interstitial H near the SiO2/Al0.25Ga0.75N interfaces on both polar faces, 1.0 Å into the amorphous SiO2 from interface 1, the metal face, (0001), of Al0.25Ga0.75N against SiO2, bonded to 1 O at charge +1, bonded to 1 Ga at charge -1 by DFT-HSE06 (remark: one site in one model; this method missed its lab check) → trap energy ET − EV for the +1/-1 transition, with respect to the Al0.25Ga0.75N valence band 2.83 eV, trap depth below the Al0.25Ga0.75N conduction band edge, +1/-1 transition 0.89 eV, E(+1/-1) − EV, with EV of amorphous SiO2 3.83 eV, (+1/-1) charge transition level below the CBM of amorphous SiO2 3.64 eV
nitrogen vacancy (V_N) in the vicinity of the Al2O3/Al0.25Ga0.75N(0001) interface, 4.0 Å into the Al0.25Ga0.75N from interface 1, the Ga face, (0001), of Al0.25Ga0.75N against Al2O3 by TASK (remark: one site in one model; a metastable level in HSE06; the same calculation in HSE06 missed its lab check) → trap energy ET − EV for the +3/+2 transition, with respect to the Al0.25Ga0.75N valence band 0.07 eV